Simulation summary

interstitial Cu in amorphous Cu₅₀Zr₅₀, largest interstitial voids as initial sites, relaxed, arithmetic mean over sites by RPBE on r2SCAN geometries (remark: not checked against measurements; a learned potential made the glass; other atoms move most in some hops) -> transition-state solution energy for the easiest hop, relative to bulk copper 0.73 eV
interstitial W in amorphous Ru₅₀Ta₅₀, largest interstitial voids as initial sites, relaxed, arithmetic mean over sites by PBEsol on r2SCAN geometries (remark: not checked against measurements; a learned potential made the glass; some hops end in hardly any well) -> transition-state solution energy for the easiest hop, relative to bulk tungsten 2.53 eV
interstitial Rh in amorphous Ni₅₅W₄₅, largest interstitial voids as initial sites, relaxed, arithmetic mean over sites by DFT (r2SCAN) (remark: not checked against measurements; a learned potential made the glass; other atoms move most in some hops; some hops don't start from their lowest state) -> transition-state solution energy for the easiest hop, relative to bulk rhodium 1.82 eV
interstitial Au in amorphous Pd₇₈Cu₆Si₁₆, largest interstitial voids as initial sites, relaxed, arithmetic mean over sites by RPBE on r2SCAN geometries (remark: not checked against measurements; a learned potential made the glass; other atoms move most in some hops; some hops end in hardly any well) -> transition-state solution energy for the easiest hop, relative to bulk gold 1.20 eV
interstitial Si in amorphous Cu₅₀Ta₅₀, largest interstitial voids as initial sites, relaxed, arithmetic mean over sites by RPBE on r2SCAN geometries (remark: not checked against measurements; a learned potential made the glass; other atoms move most in some hops) -> transition-state solution energy for the easiest hop, relative to bulk silicon 0.17 eV
interstitial Ti in amorphous Ru₇₀Ta₃₀, largest interstitial voids as initial sites, relaxed, arithmetic mean over sites by PBEsol on r2SCAN geometries (remark: not checked against measurements; a learned potential made the glass; some hops end in hardly any well) -> transition-state solution energy for the easiest hop, relative to bulk titanium 0.89 eV
interstitial Ir in amorphous Pd₈₀Si₂₀, largest interstitial voids as initial sites, relaxed, arithmetic mean over sites by PBEsol on r2SCAN geometries (remark: not checked against measurements; a learned potential made the glass; some hops end in hardly any well) -> transition-state solution energy for the easiest hop, relative to bulk iridium 2.22 eV
interstitial Rh in amorphous Ru₇₀Ta₃₀, largest interstitial voids as initial sites, relaxed, arithmetic mean over sites by RPBE on r2SCAN geometries (remark: not checked against measurements; a learned potential made the glass; other atoms move most in some hops) -> transition-state solution energy for the easiest hop, relative to bulk rhodium 1.43 eV
an extra Mo atom in amorphous Ru50Ti50, relaxed from the largest voids, mean over sites by DFT (r2SCAN) (remark: not checked against measurements; a learned potential made the glass) -> transition-state solution energy for the easiest hop, relative to bulk molybdenum 2.14 eV
an extra W atom in amorphous Ru70Ta30, relaxed from the largest voids, mean over sites by DFT (r2SCAN) (remark: not checked against measurements; a learned potential made the glass; some hops end in hardly any well) -> transition-state solution energy for the easiest hop, relative to bulk tungsten 2.34 eV
interstitial Ir in amorphous Cu₅₀Zr₅₀, largest interstitial voids as initial sites, relaxed, arithmetic mean over sites by RPBE on r2SCAN geometries (remark: not checked against measurements; a learned potential made the glass; some hops end in hardly any well; other atoms move most in some hops) -> transition-state solution energy for the easiest hop, relative to bulk iridium -0.72 eV
interstitial Li in amorphous Ru₅₀Ta₅₀, largest interstitial voids as initial sites, relaxed, arithmetic mean over sites by PBEsol on r2SCAN geometries (remark: not checked against measurements; a learned potential made the glass; some hops end in hardly any well) -> transition-state solution energy for the easiest hop, relative to bulk lithium 1.77 eV